Compound & Case & Method & Remark & Result \\
\hline
amorphous In-Ga oxide (In:Ga = 2:1) & O atom (bonded to 1 In and 2 Ga; 3.22 Å from the defect) at an O vacancy holding one H (charge +1; as H on metal; the missing O was bonded to 2 In and 1 Ga; nearest metals Ga at 1.9 Å, In at 2.1 Å, In at 2.4 Å, Ga at 3.0 Å and In at 3.1 Å) & LAK on r2SCAN geometries & such values missed their lab check; a learned potential made the glass & ¹⁷O quadrupolar coupling constant C_Q 4.30 MHz \\
amorphous In-Ga-Zn oxide (In:Ga:Zn = 2:3:1) & O atom (bonded to 1 In, 1 Ga and 1 Zn; 2.89 Å from the defect) at an O vacancy holding one H (charge +1; as H on metal; the missing O was bonded to 1 In, 2 Ga and 1 Zn; nearest metals Ga at 1.8 Å, Zn at 2.2 Å, In at 2.4 Å, Ga at 3.1 Å and Zn at 3.5 Å) & r2SCAN & such values missed their lab check; a learned potential made the glass; includes a lasting rearrangement of the glass & ¹⁷O quadrupolar coupling constant C_Q 6.63 MHz; quadrupolar asymmetry parameter η_Q 0.84 \\